DFT results

orthorhombic chromium(III) phosphate (space group No. 65) by r²SCAN+U → elastic shear modulus 165 GPa, modulus of elasticity 413 GPa
FeSi-type RhSn by DFT-r2SCAN → elastic shear modulus 63 GPa, modulus of elasticity 166 GPa
triclinic Zn2FeWO6 (space group No. 1) by r²SCAN+U → elastic shear modulus 60 GPa, modulus of elasticity 159 GPa
orthorhombic NaAl3(N3)N3 (space group No. 31) by r²SCAN+rVV10 → elastic shear modulus 54 GPa, modulus of elasticity 136 GPa
hexagonal CrV3N4 (space group No. 187) by DFT-r2SCAN → elastic shear modulus 283 GPa, modulus of elasticity 673 GPa
monoclinic Cu2TaNbO6 (space group No. 12) by r²SCAN+U → elastic shear modulus 29 GPa, modulus of elasticity 75 GPa
tetragonal CoFeN2 (space group No. 115) by DFT-r2SCAN → elastic shear modulus 53 GPa, modulus of elasticity 141 GPa
Mg13Se7S6 (space group R-3) by DFT-r2SCAN → elastic shear modulus 51 GPa, modulus of elasticity 123 GPa
rhombohedral HfTiMoC3 (space group No. 166) by DFT-PBEsol → elastic shear modulus 182 GPa, modulus of elasticity 451 GPa
orthorhombic PbSc2Te3Se (space group No. 62) by DFT-r2SCAN → elastic shear modulus 24 GPa, modulus of elasticity 61 GPa
rhombohedral Hf3Al4C6 (space group No. 166) by DFT-r2SCAN → elastic shear modulus 151 GPa, modulus of elasticity 363 GPa
YB3C3 (space group Pmma) by DFT-r2SCAN → elastic shear modulus 89 GPa, modulus of elasticity 225 GPa
monoclinic Ag2Ni2Mn3FePd2(PO4)6 (space group No. 5) by r²SCAN+U → elastic shear modulus 44 GPa, modulus of elasticity 118 GPa
cubic Cs4HgGa12Sb6P4 (space group No. 217) by DFT-r2SCAN → elastic shear modulus 42 GPa, modulus of elasticity 98 GPa
Cs4NiPdSbP3 (space group P21/m) by DFT-r2SCAN → elastic shear modulus 9 GPa, modulus of elasticity 23 GPa
tetragonal Y2Au6Cd (space group No. 139) by DFT-PBEsol → elastic shear modulus 31 GPa, modulus of elasticity 85 GPa